Calculated properties

* h-boron nitride (#194), (0001)-plane biaxial strain: +2%, cell clamped out of plane: rVV10 energy relative to the unstrained structure 22.46 meV per atom, average in-plane stress (tensile positive) 18.79 GPa
* Ti2Ru4PtAl3 (R3m), +3% uniaxial strain along [0001], other dimensions held: PET-OMat-S (machine-learned potential) energy relative to the unstrained structure 12.18 meV per atom, uniaxial tensile stress (negative in compression) 8.858 GPa